Simulation summary

crystal  space group  method  remark  result
Be2TiO4  R-3  DFT-HSE06  -  computed lowest direct bandgap 5.71 eV; density ρ 3.16 g/cm^3; decomposition energy ΔEd (compound minus competing phases) 81 meV per atom
KMg2NiH8  P-3m1  DFT-r2SCAN  -  cell volume per atom 11.0 Å³ per atom
monoclinic SrCa2WO6  Pc  DFT-HSE06  -  computed lowest direct bandgap 4.84 eV; computed band gap with SOC 4.67 eV
tetragonal RbY2H6  I4/mmm  DFT-PBE  -  formation energy per atom -0.44 eV per atom
monoclinic FeCr2Te4  C2/m  DFT-PBE  -  maximum local moment m_max 2.82 Bohr magnetons; net magnetization 0.00 T; spin polarization ratio at the Fermi energy (absolute value) 0.0 %; E(lowest non-FM order) − E(FM) -17 meV per magnetic atom
tetragonal ReOCl3 (rhenium oxytrichloride)  P42/mnm  DFT-r2SCAN  the magnetic order is undecided  maximum local moment m_max 0.10 Bohr magnetons; net magnetization 0.03 T; spin polarization ratio at the Fermi energy (absolute value) 13 %; E(lowest non-FM order) − E(FM) 1 meV per magnetic atom
tetragonal Eu3BN3  P4/mmm  DFT-r2SCAN  -  cell volume per atom 15.9 Å³ per atom
Li2CuCrO4  Imma  a test of r2SCAN's magnetic order (no splitting calculated)  -  mean AM spin splitting at the HSE06 level 0.000 eV
AuPO3  Cc  DFT-HSE06  -  computed electronic band gap 3.48 eV
orthorhombic Pd5CuBi2  Pmma  DFT-r2SCAN  -  density ρ 12.32 g/cm^3; decomposition energy ΔEd (compound minus competing phases) 49 meV per atom; cohesive energy Ec 3.80 eV per atom; DOS(EF) 0.47 per eV per atom
hexagonal ScAuSi  P-6m2  r2SCAN+rVV10  -  rigidity modulus 76 GPa; tensile modulus 191 GPa
monoclinic Sr2MgTeO6  P21/c  DFT-PBE  -  formation energy per atom -2.27 eV per atom